TaI2Cl2 [No. 71]; HSE06; calculated least direct gap 2.01 eV; calculated band gap with spin-orbit coupling 1.93 eV; calculated least direct gap with spin-orbit coupling 1.93 eV